RuAl (CsCl prototype), Σ5 (310)[001] symmetric tilt GB, Ag on Ru site, area per solute atom of 0.84 nm² / DFT-r2SCAN (remark: not checked against measurements) / lowest segregation energy, referenced to a substitutional site in bulk RuAl (negative values favour segregation): -0.02 eV